Computed values

Compound & System & Theory & Remark & ε(+4/0) − E$_{VBM}$, a-HfO$_{2}$ [eV] \\
\hline
oxygen vacancy with incorporated nitrogen near the interface between amorphous HfO$_{2}$ and the amorphous SiO$_{2}$ beneath it & at a depth of 5.5 Å in amorphous HfO$_{2}$ from interface 1 & hybrid DFT (HSE06) & one site in one model; the defect moves or rebonds away from this site; includes a wider rearrangement of the stack; an unsure charge correction; this method missed its lab check & 2.22 \\